Simulation summary

HfAu₂Al (Fm3̄m, no. 225), Zn at the Au position (ZnAu), substitution level 1/16 | PET-OMat-S (machine-learned potential) | substitution energy E_sub: 0.8 eV
TiMo₅Al₂ (P4̄m2, no. 115), Si at the Al position (SiAl), substitution level 1/8 | r²SCAN | substitution energy E_sub: -0.7 eV
WC-type ZrTe, In at the Zr position (InZr), substitution level 1/18 | r²SCAN+SOC (remark: doubtful: it includes the strain energy of another functional's geometry) | substitution energy E_sub: 3.0 eV
Nb2Mo2C3 (C2/m), Ti substituting for Nb, 1 in 8 | HSE06 | substitution energy E_sub: -0.9 eV
RbPS₃ (Immm, no. 71), As at the P position (AsP), substitution level 1/8 | HSE06 (remark: doubtful: it includes the strain energy of another functional's geometry) | substitution energy E_sub: 1.2 eV
Ga4Al2N5P (Cm), C substituting for P, 1 in 6 | r²SCAN (remark: doubtful) | substitution energy E_sub: -0.1 eV
rock-salt ScS (Fm-3m), Bi substituting for Sc, 1 in 27 | SG4 (remark: doubtful: it includes the strain energy of another functional's geometry) | substitution energy E_sub: 5.4 eV
Ti4Mo2Ge5 (C2/c), As substituting for Ge (next to 2 Ge, 4 Mo and 5 Ti), 1 in 20 | PBEsol | substitution energy E_sub: 0.0 eV
NaBGeO4 (I-4), Pb substituting for Na, 1 in 8 | OFR2 (remark: doubtful: it includes the strain energy of another functional's geometry) | substitution energy E_sub: 4.6 eV
Sc₆IrTe₂ (P31m, no. 157), Cl at the Te position (ClTe), substitution level 1/12 | r²SCAN | substitution energy E_sub: 0.6 eV
Nb₆WZn (I4/mmm, no. 139), Cu at the Zn position (CuZn), substitution level 1/4 | PET-OMAD-S (machine-learned potential) | substitution energy E_sub: 0.3 eV
TiRuSi (Pnma, no. 62), Nb at the Ti position (NbTi), substitution level 1/8 | r²SCAN | substitution energy E_sub: 0.5 eV
Ca₃YAl₈ (P3m1, no. 156), Sn at the Al position (SnAl) (site 3 of 4), substitution level 1/24 | r²SCAN+SOC | substitution energy E_sub: -0.1 eV
IrAs₃ (Im3̄, no. 204), Sb at the As position (SbAs), substitution level 1/24 | PET-OMAD-S (machine-learned potential) | substitution energy E_sub: 0.4 eV
PdPt₂Sb₂ (R3̄m, no. 166), Si at the Sb position (SiSb), substitution level 1/14 | HSE06 | substitution energy E_sub: -0.1 eV
CaP (P6̄2m, no. 189), Sb at the P position (SbP) (site 2 of 2), substitution level 1/36 | vdW-DF3-opt1 (remark: doubtful: it includes the strain energy of another functional's geometry) | substitution energy E_sub: 0.8 eV
InAl₂As₂Sb (Pm, no. 6), Sn at the In position (SnIn) (next to 3 As and 1 Sb), substitution level 1/4 | r²SCAN (remark: doubtful) | substitution energy E_sub: 1.2 eV
Li₂LaAlO₄ (I4̄2m, no. 121), Zn at the Li position (ZnLi), substitution level 1/8 | HSE06 (remark: doubtful: it includes the strain energy of another functional's geometry) | substitution energy E_sub: 4.5 eV
MgSc₂Zr (P4/mmm, no. 123), Ti at the Zr position (TiZr), substitution level 1/8 | PBEsol | substitution energy E_sub: 0.3 eV
Ba2Au (I4/mmm), La substituting for Ba, 1 in 18 | r²SCAN+SOC (remark: doubtful: it includes the strain energy of another functional's geometry) | substitution energy E_sub: 0.2 eV
La5CSe4 (I4), Te substituting for Se, 1 in 12 | rev-vdW-DF2 (remark: doubtful: it includes the strain energy of another functional's geometry) | substitution energy E_sub: 1.1 eV
K₂PdNiH₆ (P3̄m1, no. 164), Cu at the Ni position (CuNi), substitution level 1/6 | MS-PBEl (remark: doubtful: it includes the strain energy of another functional's geometry) | substitution energy E_sub: 0.8 eV
W₃GeSi₅ (Fmm2, no. 42), In at the Si position (InSi) (next to 1 Ge, 4 Si and 5 W), substitution level 1/15 | MACE-MPA-0 (machine-learned potential) | substitution energy E_sub: 2.6 eV
SrY₂S₃ (P3̄m1, no. 164), Se at the S position (SeS) (next to 6 Y), substitution level 1/12 | SevenNet-0 (machine-learned potential) | substitution energy E_sub: 0.5 eV
Y2GaTe (R-3m), Lu substituting for Y, 1 in 14 | HSE06 | substitution energy E_sub: 0.3 eV
L10 CoPt (P4/mmm), Hf substituting for Co, 1 in 16 | r²SCAN | substitution energy E_sub: -2.6 eV
MgZnSn₂As₄ (I4̄, no. 82), Ga at the Mg position (GaMg), substitution level 1/5 | r²SCAN+SOC (remark: doubtful: it includes the strain energy of another functional's geometry) | substitution energy E_sub: 1.2 eV
GeS₂ (P4₂/nmc, no. 137), Rh at the Ge position (RhGe), substitution level 1/8 | r²SCAN+D3(BJ) (remark: doubtful) | substitution energy E_sub: 2.0 eV
wurtzite ZnSe (P63mc), Ca substituting for Zn, 1 in 24 | PET-OMat-S (machine-learned potential) | substitution energy E_sub: -1.7 eV
IrCoPt (I4mm, no. 107), Ni at the Ir position (NiIr), substitution level 1/18 | PBEsol | substitution energy E_sub: -0.1 eV
AlBNP (Pmc2₁, no. 26), O at the N position (ON), substitution level 1/8 | LDA (remark: doubtful: it includes the strain energy of another functional's geometry) | substitution energy E_sub: -0.8 eV
CuB₂C₈N₈, P at the N position (PN) (site 1 of 3) in a sheet, substitution level 1/8 | r²SCAN+D4 | substitution energy E_sub: 1.3 eV